With r2SCAN+rVV10, we obtain for tetraisopropoxohafnium adsorbed on amorphous HfO2 with 6.7 OH per nm² (2.39 nm² cell) (remark: not checked against measurements; one patch of a glass that a learned potential made) a molecular E_ads, negative for exothermic adsorption of -3.46 eV.